Formula & Space group & System & Method & Remark & Energy of formation [eV] \\
\hline
rubidium cobalt nickel sulfide Rb2Co2NiS4 & Fmmm & neutral antisite Ni on the Co sublattice, vs. pure elements, 36 atoms/cell & DFT (r2SCAN) & - & -0.21 \\
Sc3Ir2Cu intermetallic & Cmmm & neutral Sc vacancy (14-fold site), vs. pure elements, 24 atoms/cell & r2SCAN+SOC & doubtful: it includes the strain energy of another functional's geometry & 3.73 \\